Computed values

We ran rVV10 on HfSnS$_{4}$ [P3m1] (+3% uniaxial strain parallel to [1$\bar{1}$00]) (remark: without LO-TO splitting) and found that its maximum zone-center phonon frequency (no LO-TO splitting) is 327 1/cm. We ran PET-MAD-S 1.6 (machine-learned potential) on Ca$_{2}$AuO$_{2}$Cl [R$\bar{3}$m] and found that its bulk elastic modulus is 63 GPa. When GaAlInBP$_{4}$ [Pm] is calculated with AFQMC, the atomization energy per atom is 4.026 eV atom⁻¹. When Mo$_{3}$Co [Cmmm] is calculated with DFT-HSE06 (remark: doubtful: it includes the strain energy of another functional's geometry), the enthalpy of formation is 0.3 eV atom⁻¹. When germanium(IV) chloride [C2/c] (pressure: 3 GPa) is calculated with B3PW91, the theoretical E$_{g}$ (direct) is 5.771 eV. When ZrTiB4 [Immm] is calculated with RPA@r²SCAN, the enthalpy of formation is -1.0 eV atom⁻¹. When base-centered orthorhombic (BCO) NiTi (-0.5% equibiaxial strain in (001)) is calculated with DFT-HSE06 (remark: without LO-TO splitting), the maximum zone-center phonon frequency (no LO-TO splitting) is 262 1/cm. We ran DFT-r2SCAN on Zr$_{6}$PtSb$_{2}$ [P$\bar{6}$2m] (+2.4% equibiaxial strain in (11$\bar{2}$0)) and found that its N(E) within ~0.2 eV of E$_{F}$ is 0.688 states/eV per atom, its strain energy is 15.66 meV per atom and its mean biaxial stress (tension positive) is 4.534 GPa.